crystal, space group, functional, heat of formation [eV/atom]
Rb2MnO4, Pnma, r2SCAN+U, -1.69